Calculated properties

When the dissociation of adsorbed ZrF2 into adsorbed ZrF and adsorbed F on the Si-terminated (021) surface of ZrSi2 (c < a < b setting) is calculated with rev-vdW-DF2, the transition-state Zr–F bond length for the bond being broken is 2.66 angstrom, the transition-state imaginary-mode wavenumber with immobile slab atoms, sign dropped is 85 cm⁻¹, the total net Bader charge of the adsorbed species in the TS geometry is 0.13 e and the ΔZPE‡ (forward) is -0.01 eV.